First-principles data

Calculations on I4/mcm Ta2Ni(101) on Fm-3m CaO(100) with r2SCAN+rVV10 (remark: this method failed a lab check: work of separation) yield an ideal work of separation (W<sub>sep</sub>) of 1.47 J/m^2.

Calculations on a tetragonal Bi<sub>2</sub>O<sub>2</sub>Se(112)/wurtz-stannite AgCd<sub>2</sub>GaS<sub>4</sub>(110) stack with r2SCAN+rVV10 yield an ideal work of separation (W<sub>sep</sub>) of 0.580 J/m^2, a minimum distance across the interface d<sub>min</sub> of 2.31 Å and an interface dipole (ID) of -1.30 eV.

With r2SCAN+rVV10, we obtain for a bct In(101)/rhombohedral B<sub>6</sub>P(0001) stack (remark: this method failed a lab check: work of separation) an ideal work of separation (W<sub>sep</sub>) of 1.94 J/m^2.

Calculations on a B1 NaI(110)/rosiaite-type PbSb<sub>2</sub>O<sub>6</sub>(10-11) stack with r2SCAN+rVV10 yield an ideal work of separation (W<sub>sep</sub>) of 0.524 J/m^2, a minimum distance across the interface d<sub>min</sub> of 2.19 Å and an interface dipole (ID) of -0.528 eV.